Computed values

Sn1 Ti2 Zn1 (#139), (100) surface plane, 8.0 Å film by rev-vdW-DF2 -> work function φ 4.23 eV
In1 Ni1 Sb1 (#216), (110) surface plane, 10.9 Å film by optB86b-vdW -> work function φ 4.57 eV
Au3 Ge1 La1 (#8), (010) surface plane, 6.5 Å film by PBEsol -> work function φ 3.74 eV
Ir3 Mn1 (#221), (111) surface plane, 8.7 Å film by HSE06 -> work function φ 5.11 eV
La2 Pd2 Sn1 (#127), (100) surface plane, 7.8 Å film by PBEsol -> work function φ 2.73 eV
Al1 Ni8 (#139), (001) surface plane, 5.2 Å film by PBEsol -> work function φ 5.00 eV
C2 Hf3 N3 Ti2 (#44), (010) surface plane, 8.9 Å film by PBEsol -> work function φ 2.96 eV
Ni1 S1 Se1 (#166), atomically thin sheet, 2 layers by rVV10 -> work function φ 5.18 eV
Ir3 Rh1 (#221), (111) surface plane, 4.4 Å film by HSE06 -> work function φ 5.50 eV
Ag1 Ca3 Pd2 (#123), (110) surface plane, 10.0 Å film by r2SCAN+SOC -> work function φ 2.89 eV
ZrAg5 (P4/mmm), (110) surface, 8.3 Å film by HISS -> work function φ 3.83 eV
V3B2 (P4/mbm), (101) surface, 5.3 Å film by HSE06 -> work function φ 3.79 eV
RhNiCu2 (R-3m), (11-20) surface, 7.7 Å film by r²SCAN -> work function φ 4.39 eV
Co1 Ni2 (#164), (0001) surface plane, 6.0 Å film by PBEsol -> work function φ 4.98 eV
Mg1 Zn2 Zr1 (#123), (110) surface plane, 6.5 Å film by LDA -> work function φ 3.49 eV
N3 Ru1 Ta2 (#189), (10-10) surface plane, 8.9 Å film by HSE12 -> work function φ 4.54 eV
Al2 Cu1 Ni1 (#225), (110) surface plane, 8.2 Å film by PBEsol -> work function φ 4.73 eV
VPd2, (100) film, about 12 Å thick, with Pt for the outermost Pd by vdW-DF2 -> work function φ 5.17 eV
Au6 Cr1 Pd2 (#12), (001) surface plane, 6.1 Å film by PBEsol (remark: not the ground state) -> work function φ 5.26 eV
Al3 Pd1 Si2 Y3 (#189), (10-10) surface plane, 17.8 Å film by mBEEF -> work function φ 2.97 eV
Ir2 Ni1 (#139), (001) surface plane, 10.8 Å film by mBEEF -> work function φ 5.85 eV
V7W6 (R-3m), (10-11) surface, 12.6 Å film by SG4 -> work function φ 4.21 eV
Fe7Co2 (P-3m1), (10-10) surface, 6.9 Å film by r²SCAN -> work function φ 4.20 eV
Pd3 W1, thin film exposing the (100) face, about 9 Å thick ({0001} on the underlying hexagonal axes), with Au for the outermost Pd by HSE12s -> work function φ 5.20 eV
Mo2 Ta1 W1 (#123), (110) surface plane, 9.0 Å film by HSE06 -> work function φ 4.71 eV
Rh1 Sr2 (#225), (111) surface plane, 8.3 Å film by r2SCAN+D3(BJ) -> work function φ 2.36 eV
Sc4 Zr5 (#139), (110) surface plane, 6.7 Å film by HISS -> work function φ 3.15 eV
Mg4 Sr1 (#87), (101) surface plane, 12.8 Å film by vdW-DF-cx -> work function φ 2.78 eV
PtZn3, (100) film, about 8 Å thick, with Ni for the outermost Pt by HSE06 (remark: doubtful) -> work function φ 4.32 eV
Au1 S2 Sb2, atomically thin sheet by PBEsol -> work function φ 4.53 eV
Au2 Si1 Te4 (#121), (101) surface plane, 5.2 Å film by HSE06 -> work function φ 5.55 eV
In2 Pd4 Ti3 (#164), (0001) surface plane, 8.5 Å film by LDA -> work function φ 3.98 eV